optB88-vdW//rev-vdW-DF2 run on MoOF4(ads) on Zn-precovered Mo(110) with an Zn areal density of 14.3 × 10^14 cm⁻², supercell area of 1.12 nm² (remark: the same calculation in rev-vdW-DF2 missed its lab check on clean surfaces) finished: E_ads (negative if bound) = -1.40 eV
r2SCAN+rVV10//rev-vdW-DF2 run on H2 on Ir(211) in the presence of preadsorbed acac (2.2 ligands/nm²), 1.82 nm² cell, acac: acetylacetonate (remark: the same calculation in rev-vdW-DF2 missed its lab check on clean surfaces; it may split as it lands) finished: E_ads (negative if bound) = -0.10 eV
RPBE//rev-vdW-DF2 run on AlCl2I adsorbed on the Al-terminated NiAl(100) surface (remark: the same calculation in rev-vdW-DF2 missed its lab check; some starts fell apart, so it may be short-lived) finished: E_ads (negative if bound) = -1.98 eV, E_f (vs. Al(s), HCl(g), HI(g), H2(g)) = -4.79 eV
RPBE//rev-vdW-DF2 run on chd adsorbed on Rh(111) precovered with 9.9 F per nm², 1.01 nm² cell, chd: 1,3-cyclohexadiene (remark: the same calculation in rev-vdW-DF2 missed its lab check on clean surfaces) finished: E_ads (negative if bound) = -0.38 eV, adsorption energy relative to that on the clean surface (positive = destabilized) = 0.32 eV
RPBE//rev-vdW-DF2 run on SiCl4 on (CH3)3CN-precovered (2.4 nm⁻²) Si-terminated tetragonal MoSi2(112), supercell area of 1.65 nm² (remark: the same calculation in rev-vdW-DF2 missed its lab check on clean surfaces) finished: E_ads (negative if bound) = 0.32 eV
RPBE//rev-vdW-DF2 run on CoF2 adsorbed on Co/Si-terminated CoSi2(110) (remark: the same calculation in rev-vdW-DF2 missed its lab check; some starts fell apart, so it may be short-lived) finished: E_ads (negative if bound) = -1.76 eV, ΔEf (vs. Co(s), HF(g), H2(g)) = 0.12 eV
HSE06-D3//r2SCAN+rVV10 run on acetylacetone (enol) adsorbed on bare α-Al2O3(1-102), molecular adsorbate, areal density 0.82 nm⁻² (remark: at best metastable, as a reacted form is lower in r2SCAN+rVV10) finished: adsorption energy E_ads (negative = exothermic) = -2.10 eV
ωB97M-V//r2SCAN+rVV10 run on Pt(MeCp)Me3 adsorbed on Si(111), with one CH3 on each top Si atom, molecular adsorbate, areal density 0.87 nm⁻² (remark: not checked against measurements) finished: adsorption energy E_ads (negative = exothermic) = -0.54 eV
rev-vdW-DF2 run on Ru(EtCp)(dmpd) adsorbed on Ru(10-15) precovered with 5.9 NH per nm², 1.69 nm² cell, dmpd: 2,4-dimethylpentadienyl (remark: this method missed its lab check on clean surfaces; the layer rearranges into a higher form than its reference, and a lower one may exist; the search may have missed a lower arrangement of the layer) finished: E_ads (negative if bound) = -2.04 eV, adsorption energy relative to that on the clean surface (positive = destabilized) = 2.09 eV
rev-vdW-DF2 run on SiH3N(CH3)2 on Cl-covered, Si-terminated TiSi2(111) (C54 phase, Cl coverage 10.3 nm⁻²), supercell area of 1.36 nm² (remark: this method missed its lab check on clean surfaces; the surface itself rearranges; the layer rearranges into a lower form than its reference; it may split as it lands; the layer has a lower arrangement that the search missed; may include a further rebuilding of the surface) finished: E_ads (negative if bound) = -0.50 eV
RPBE-D3//r2SCAN+rVV10 run on AlEt3 adsorbed on bare monoclinic HfO2(001), coverage 0.95 per nm², intact (remark: not checked against measurements; counts from the monomer, though the vapour can be largely dimers; the surface is metastable, as it has a lower form; at best metastable, as a reacted form is lower in r2SCAN+rVV10) finished: adsorption energy E_ads (negative = exothermic) = -2.04 eV
optB88-vdW//rev-vdW-DF2 run on CH3C(CH2)CH3* on Al-terminated D0₂₃ (tI16) ZrAl3(110) (remark: the same calculation in rev-vdW-DF2 missed its lab check) finished: E_ads (negative if bound) = -0.96 eV, E_form using CH4 gas and H2 gas as references = 2.31 eV
r2SCAN+rVV10//rev-vdW-DF2 run on SiH3Cl on the Si-terminated IrSi(011) surface (axes b < a < c) with a precoverage of 8.9 Cl per nm², supercell area of 1.57 nm² (remark: the same calculation in rev-vdW-DF2 missed its lab check on clean surfaces) finished: E_ads (negative if bound) = -0.32 eV
rev-vdW-DF2 run on Si2Cl6 adsorbed on Si-terminated Mo3Si(110) with 8.9 × 10¹⁴ atoms/cm² of predeposited Si, supercell area of 1.35 nm² (remark: this method missed its lab check on clean surfaces) finished: E_ads (negative if bound) = -0.61 eV
r2SCAN+rVV10 run on SrO-terminated tetragonal SrTiO3(001), hydroxylated with 3.3 two-Sr-bridging OH and 3.3 lattice OH per nm², with O2 adsorbed, molecular adsorbate, areal density 0.83 nm⁻² (remark: not checked against measurements; the real surface's reconstruction is left out; the surface is metastable, as it has a lower form) finished: adsorption energy E_ads (negative = exothermic) = -0.21 eV
RPBE-D3//r2SCAN+rVV10 run on EtOH adsorbed on β-Si3N4(0001) with 6.0 Cl and 6.0 NH per nm², molecular adsorbate, areal density 0.67 nm⁻² (remark: not checked against measurements; at best metastable, as a reacted form is lower in r2SCAN+rVV10) finished: adsorption energy E_ads (negative = exothermic) = -0.25 eV